Calculated properties

ZrSiO4 (I41/amd), interstitial W
functional: hybrid DFT (HSE06)
remark: a lower state may be missing; spin-orbit coupling matters here, and is left out; less sure for a partly filled d or f shell; the host's gap may be too narrow; this method missed its lab check
(5+/4+) defect level above the top of the valence band: 2.54 eV
(5+/4+) defect level below the bottom of the conduction band: 3.91 eV
(4+/3+) defect level above the top of the valence band: 2.88 eV
(4+/3+) defect level below the bottom of the conduction band: 3.57 eV